At the DFT-LDA level, a Bi-for-Zr substitution (site 2 of 2) in HfZr₂TiN₄ (space group No. 25) (25% Bi doping) shows a DOS within ~0.4 eV of EF of 0.395 states/eV per atom.
According to rev-vdW-DF2, the neutral W vacancy in TaWS₄ (space group No. 187) (24 atoms per supercell) has a DOS within ~0.4 eV of EF of 0.649 states/eV per atom.
According to r2SCAN meta-GGA, BiTaN₂S (space group No. 187) has a DOS within ~0.4 eV of EF of 0.123 states/eV per atom.
According to vdW-DF-cx, a neutral In-on-Bi antisite in In5Bi (space group R-3m) (24-atom cell) has a DOS within ~0.4 eV of EF of 0.410 states/eV per atom.
According to WC, Ga substituting for Au (site 1 of 3) in Au3CuSn4 (space group P2/m) (16.7% Ga) (remark: doubtful: the k-mesh, or the interpolation on it, may be too coarse) has a DOS within ~0.4 eV of EF of 0.375 states/eV per atom.
According to GGA-PBE, LiCuTi₄S₈ (space group No. 216) (remark: doubtful) has a DOS within ~0.4 eV of EF of 0.491 states/eV per atom.
According to DFT-LDA, NbCo₂Ni (space group No. 123) has a DOS within ~0.4 eV of EF of 0.820 states/eV per atom and a largest single-site spin moment (m_max) of 0.332 μ_B.
According to r2SCAN+D3(BJ)-ATM, W₂SnMoS₈ (space group No. 25) has a DOS within ~0.4 eV of EF of 0.189 states/eV per atom and a mixing enthalpy with respect to P6̄m2 WMoS₄ and P6̄m2 WSnS₄ of 102.8 meV atom⁻¹.
At the DFT-LDA level, a neutral Te vacancy (next to 3 Ga) in Ge2SbGaTe5 (space group P3m1) (36-atom cell) shows a DOS within ~0.4 eV of EF of 0.302 states/eV per atom.
According to GGA-PBE, Pt₂CuAl (space group No. 123) has a DOS within ~0.4 eV of EF of 0.204 states/eV per atom.
According to WC, V₃Ta₂NbC₆ (space group No. 174) has a DOS within ~0.4 eV of EF of 0.517 states/eV per atom.
According to GGA-PBEsol, a Cu-for-Pt substitution in PtAl₂ (platinum dialuminide) (space group No. 139) (1-in-8 doping, with +1% equibiaxial strain parallel to (001)) has a DOS within ~0.4 eV of EF of 0.391 states/eV per atom.